First-principles data

When ordered Mg0.25Hg0.75S0.5Se0.5 (Cm) is calculated with PET-OMAD-S (machine-learned potential) (remark: without LO-TO splitting), the top optical phonon is 334 cm⁻¹.
When W3GeSi5 (Cm) is calculated with PET-OMat-S (machine-learned potential) (remark: without LO-TO splitting), the top optical phonon is 417 cm⁻¹.